Ba2RuRhGe2 (space group P-4m2), -0.5% uniaxial strain along [100] by hybrid DFT (HSE06) → density of states within about 0.2 eV of the Fermi level 0.697 states/eV per atom, energy relative to the unstrained cell 0.249 meV/atom, uniaxial stress, positive in tension -0.536 GPa
FeCr2S4 (space group C2/m), at 6 GPa by AM05 → density of states within about 0.2 eV of the Fermi level 0.677 states/eV per atom